Calculated properties

Calculations on YAlO3 (space group R-3c, No. 167) with r2SCAN meta-GGA yield an electron polaron mass of 3.2 m_e. With r2SCAN+U, we obtain for Y3VO5(OH)3 (space group P21/m, No. 11) (300 K) a four phonon percent of heat carrying phonons scattering of 7 and a tunnelling percent of conductivity of 13. With r2SCAN meta-GGA, we obtain for CsVP2S7 (space group C2, No. 5) a rms displacement at 298 K (Cs, a) of 0.168 Å, a rms displacement at 298 K (Cs, b) of 0.277 Å, a rms displacement at 298 K (Cs, c) of 0.164 Å, a rms displacement at 298 K (V, a) of 0.108 Å, a rms displacement at 298 K (V, b) of 0.116 Å and a rms displacement at 298 K (V, c) of 0.154 Å. Calculations on electrons in Ca3(PO4)2 (space group R-3m) with HSE06 + spin-orbit coupling yield a Seebeck coefficient at 600 K (doping 1e+18 per cm³) of -591 μV/K, a Seebeck coefficient at 600 K (doping 1e+19 per cm³) of -397 μV/K, a Seebeck coefficient at 600 K (doping 1e+20 per cm³) of -231 μV/K and a Seebeck coefficient at 600 K (doping 1e+21 per cm³) of -110 μV/K. Calculations on AgCuInGaTe4 (space group I-4, No. 82) with GW (G0W0 from r2SCAN) yield a calculated band gap of 1.14 eV. Calculations on interstitial H in K2SeBr6 (space group P4/mnc) with HSE06 hybrid DFT (remark: further charges may be stable) yield a transition level above valence band (+1/-1) of 1.61 eV and a transition level below conduction band (+1/-1) of 0.86 eV. Calculations on La6Mg23 (space group Fm-3m, No. 225) with r2SCAN meta-GGA yield an electrons outside the atoms per formula unit of 0.14. Calculations on Li2CdUSe4 (space group P2/m, No. 10) with r2SCAN meta-GGA yield a mean Bader basin volume (Li) of 4.1 Å³, a mean Bader basin volume (Cd) of 17.8 Å³, a mean Bader basin volume (U) of 20.5 Å³ and a mean Bader basin volume (Se) of 34.1 Å³. With r2SCAN+U+rVV10 shifted to the HSE06 gap, we obtain for Fe(O2)F2 (space group P-1, No. 2) an onset of direct absorption at 1 per μm of 2.95 eV, a calculated onset above band gap of 0.02 eV, an onset of direct absorption at 10 per μm of 3.20 eV, a direct absorption at 589 nm of 0.00 per μm and an efficiency of an ideal solar cell 0.5 μm thick by direct absorption of 3.4 %. Calculations on a vacant B site in CuHg2BS4 (space group I-4, No. 82) with HSE06 hybrid DFT (remark: further charges may be stable) yield a transition level above valence band (+3/+1) of 0.07 eV, a transition level below conduction band (+3/+1) of 1.19 eV, a transition level above valence band (+1/-1) of 0.54 eV, a transition level below conduction band (+1/-1) of 0.72 eV, a transition level above valence band (-1/-3) of 0.89 eV and a transition level below conduction band (-1/-3) of 0.36 eV. With r2SCAN meta-GGA, we obtain for Ba2IrPtAl4 (space group Amm2, No. 38) a field gradient Vzz (Ir) of 26.8 ×10²¹ V/m², a field gradient's asymmetry (Ir) of 0.07, a quadrupole coupling size (Ir) of 529 MHz, a highest NQR line (Ir) of 265 MHz, a field gradient Vzz (Pt) of 23.0 ×10²¹ V/m² and a field gradient's asymmetry (Pt) of 0.29. Calculations on ZrCoPt2 (space group I4/mmm, No. 139) with r2SCAN + spin-orbit coupling yield an orbital moments (spins along c, Pt) of 0.031 μB and an orbital moments (spins along a, Zr) of -0.020 μB. With r2SCAN+rVV10 shifted to the HSE06 gap, we obtain for Ca5SbP2 (space group I4/mcm, No. 140) a calculated onset above band gap of 0.39 eV, an onset of direct absorption at 10 per μm of 1.45 eV and an efficiency of an ideal solar cell 0.5 μm thick by direct absorption of 18.9 %. Calculations on a neutral vacant Lu site in Lu2MnS4 (space group Fd-3m, No. 227) (Lu-rich limit) with r2SCAN meta-GGA yield a unrelaxed formation energy of 9.84 eV. Calculations on mobile electrons in Ca3Al2Si2 (space group Immm, No. 71) with HSE06 + spin-orbit coupling yield a highest power factor over relaxation time (900 K) of 0.070 ×10¹⁰ W/(m K² s). With r2SCAN meta-GGA, we obtain for amorphous Fe69Ta16C10B5 (remark: a learned potential made the glass; the density missed its lab check) a Young's modulus of 156.368 GPa, a mean coordination by solid-angle shells of 11.950 and a mean bond length by solid-angle shells of 2.577 Å.